Calculated properties

Q: What does BEEF-vdW on rescaled rev-vdW-DF2 geometries give for interstitial nitrogen just below the platinum (111) surface (2 N* per cell, areal density 4.2 nm⁻², weakest-binding one moved to its minimum-energy site 2.15–4.3 Å under the surface, other N* staying adsorbed) (remark: the same calculation in rev-vdW-DF2 missed its lab check on pure metals; reference state: metastable, as a structure with two adatoms bonded lies lower)?
A: The E_rel with respect to N_ads is 1.01 eV.

Task: estimate the optB88-vdW//rev-vdW-DF2 result for O abstraction from adsorbed cyclo[CH(O)CHCHCHCH] by the Ru(0001) surface to form Cp(ads) and O(ads) (remark: the same calculation in rev-vdW-DF2 missed its lab check).
Answer: energy barrier for the surface reaction from the adsorbed initial state 0.22 eV

Q: What does DD-PBE0 on HSE06 geometries give for S on Si's site next to a vacancy of Si in diamond cubic Si in Fd-3m (charge +1, spin 1/2, about Cs symmetry, nucleus: Si with 4 Si at 2.35 to 2.36 Å, 3.81 Å from the atom with the most spin) (remark: the isotropic part lacks core polarization)?
A: The A_iso(²⁹Si) is -23.1 MHz and the ²⁹Si dipolar hyperfine coupling T (A∥ = a_iso + 2T) is -4.74 MHz.

Q: What does PBE0-D3(BJ) give for the gas-phase reaction Ti(OMe)3(OiPr) → TiH(OMe)3 + Me2CO (remark: not checked against measurements)?
A: The reaction enthalpy change, ΔH_rxn (298 K) is 202.0 kJ/mol and the molar reaction entropy Δ_rS_m at 298 K and 1 bar is 170 J/(mol K).

Q: What does RPBE//rev-vdW-DF2 give for N2 adsorbed on Mo/Si-terminated tetragonal MoSi2(110) (remark: the same calculation in rev-vdW-DF2 missed its lab check)?
A: The surface binding energy of the adsorbate, Eb (negative if bound) is -0.56 eV and the formation energy relative to NH3(g) and H2(g) is 1.05 eV.

Task: estimate the r2SCAN+rVV10 result for the etch step (*O)SiF3 + HF(g) → *OH + SiF4(g) (HF breaking the last Si-O back bond; once the site has reacted with 2 HF) on amorphous SiO2 with 4.1 OH per nm² (at a site where one Si atom starts bonded to F at 1.57, F at 1.57, F at 1.57, O at 1.59 Å, 1.45 nm² cell) (remark: not checked against measurements; a better way to the gas may need less; one patch of a glass that a learned potential made; one site of one small amorphous model; the surface is metastable, as it has a lower form).
Answer: product desorption energy 0.42 eV

Q: What does PBEsol ΔSCF on r2SCAN+rVV10 geometries give for a surface Si atom (bonded to O, 2 Si and Ge; 1.6 Å below the surface's top heavy atom) of Si0.5Ge0.5(100) with Si–OH and Ge–H on every dimer, alternating sides along the dimer row (remark: one random arrangement of the alloy)?
A: The vacuum-referenced Si 2p3/2 core-level binding energy calibrated against one experimental peak is 104.54 eV and the Si 2p3/2 CLS relative to the substrate component is 0.78 eV.

Task: estimate the HSE06 ΔSCF on r2SCAN+rVV10 geometries result for a C atom (bonded to 2 H, and to N of the surface) of intact adsorbed CH2 on NH2- and NH-covered beta-phase Si3N4(0001) (6.0 and 6.0 per nm², respectively) (surface coverage 0.67 nm⁻²) (remark: not checked against measurements; at best metastable, as a reacted form is lower).
Answer: C 1s BE shift from C with 4 bonded H neighbors in CH4 vapor -3.76 eV

Q: What does a mean-field microkinetic model on optB88-vdW//rev-vdW-DF2 (worse than guessing on published processes) give for plasma-free ALD of Mo metal on Mo(110) by successive pulses of MoO2Br2, CH3CH2I and H2 (doses: 10 Pa for 2 s then 100 Pa for 10 s then 100 Pa for 10 s, with 5 s purges) (remark: this model missed its lab check; saturation is unsure, as dense layers rebuild the surface; no growth of Mo, with solid MoO2 favoured; that may be false, as this functional puts deposition too far uphill)?
A: The net per-cycle Mo growth at 400 °C is 0.00 atoms/nm².

Task: estimate the r2SCAN+rVV10 result for the etch step NF3(g) → F (on 2 Hf) + NF2 (on 1 Hf) (NF3 breaking its N-F bond) on m-HfO2(001), clean surface (1.06 nm² slab cell) (remark: the surface is metastable, as it has a lower form).
Answer: atomic charge of the reacting Hf atom at the transition state from Bader analysis 2.69 e, atomic charge of the reacting O atom at the transition state from Bader analysis -1.32 e, atomic charge of the reacting N atom at the transition state from Bader analysis 0.87 e and atomic charge of the reacting F atom at the transition state from Bader analysis -0.55 e

Q: What does LAK + defect scattering theory give for interstitial P in TiSi2 in Fddd (with a the shortest axis and c the longest) (remark: not checked against measurements; a host atom left its site as it relaxed)?
A: The average residual resistivity per at.% over crystal directions, dilute limit is 11.1 μΩ cm per at.%.

Task: estimate the LAK on r2SCAN geometries result for a Ga atom (bonded to 4 O; 3.64 Å from the defect) at an O vacancy (charge +2; the missing O was bonded to 2 Ga and 1 Zn; nearest metals Zn at 1.7 Å, Ga at 2.6 Å, Ga at 2.8 Å, Ga at 3.6 Å and Ga at 3.7 Å) in low-density amorphous InGaZnO4 (5.24 g/cm³) (remark: such values missed their lab check; a learned potential made the glass; includes a lasting rearrangement of the glass).
Answer: ⁷¹Ga C_Q -18.2 MHz

Q: What does RPBE//rev-vdW-DF2 give for CH3Br* → CH3* + Br* on the N-terminated ε-TaN(10-11) surface (remark: not checked against measurements)?
A: The ΔEr (each adsorbed species calculated separately) is -2.36 eV.

Task: estimate the r2SCAN+rVV10 with HSE06 band edges result for substitutional Sb on the Te site in zinc telluride (at the chemical-potential limit giving the lowest formation energy, Δμ(Sb) = 0 eV, Δμ(Te) = -0.96 eV (elemental references)) (remark: not checked against measurements).
Answer: defect formation energy of the -1 charge state for EF at the valence band edge 1.30 eV and defect formation energy E^f for a mid-gap Fermi level 0.14 eV

Task: estimate the r2SCAN + defect scattering theory result for substitutional Cu on the Al site in Ru2Al3 in #139 (Al 4e site) (remark: not checked against measurements).
Answer: average residual resistivity per at.% over crystal directions, dilute limit 17.2 μΩ cm per at.%, Δρ0,a/c in the dilute limit 5.65 μΩ cm per at.% and residual resistivity increase per at.% of defects along [001], dilute limit 40.2 μΩ cm per at.%

Task: estimate the rev-vdW-DF2 result for out-diffusion of C at the tetragonal WSi2(112) surface with Si termination (1.2 C/nm², subsurface (≤ 2.15 Å deep) → surface, most stable site of each) (remark: not checked against measurements; a lower route may have been missed).
Answer: zero-point-exclusive overall barrier height 0.42 eV, ΔZPE‡ -0.04 eV and prefactor of the rate constant at 300 °C 1e+13 s⁻¹

Task: estimate the r2SCAN result for Cr on Ta's site in Ta in Im-3m.
Answer: local moment of the impurity atom 2.5 μ_B and ΔM_tot (defective minus pristine cell) 1.5 μ_B

Task: estimate the r2SCAN+rVV10 result for a full inhibitor layer of butanal (bound by butanal → C4H8O*) on amorphous Al2O3 surface bearing 7.2 OH groups per nm² (lateral cell area 1.11 nm², 4.5 molecules per square nanometre) (remark: one patch of a glass that a learned potential made; the slab has a lower form; this layer may not form).
Answer: largest opening diameter after removal of the most weakly bound molecule 3.3 Å

Task: estimate the PBEsol + transition-state theory with r2SCAN vibrations result for Pd2Si in P-62m (0.2 at.% excess Pd) (remark: the same calculation in r2SCAN missed its lab check on diffusion in compounds; the vibrations may not be converged with the k-points; the crystal distorts easily, so it may depend on the cell; may be far off, as the crystal is nearly unstable; a lower path may exist).
Answer: base-10 logarithm of the net-transport diffusion coefficient of silicon along [001], as distinct from its tracer value, in cm²/s at 100 °C -13.2, base-10 logarithm of the net-transport diffusion coefficient of silicon along [001], as distinct from its tracer value, in cm²/s at 300 °C -10.0 and base-10 logarithm of the net-transport diffusion coefficient of silicon along [001], as distinct from its tracer value, in cm²/s at 400 °C -9.1

Task: estimate the transition-state theory on r2SCAN+rVV10 result for the reaction N-H* + HfI4 → N-HfI3* + HI on AlN(0001) with every outermost Al atom capped, 75% by NH2 and 25% by NH3 (10 Pa gas pressure, 1.00 nm² cell) (remark: this method missed its lab check on sticking probabilities; the adsorbed by-product has given its proton to another atom; the polar slab has an unscreened field).
Answer: log10 of the rate constant of the reverse reaction in s⁻¹ at 250 °C 9.8

Q: What does BEEF-vdW on rev-vdW-DF2 geometries give for an ordered monolayer of the thiol C8H18S (R-SH → RS* + ½ H2, R = octyl) on bare Co(0001) (4.76 molecules per nm², 1 per cell) (remark: this kind of calculation missed its lab check; such changes were mostly too negative)?
A: The work function shift relative to the uncoated surface is -1.71 eV.

Task: estimate the harmonic transition-state theory on rev-vdW-DF2 result for the reaction HF* + O* → OH* + F* on Cu(111) (remark: this method missed its lab check on barriers).
Answer: log10(k_rev/s⁻¹) at 300 °C, per site at unit coverages 8.1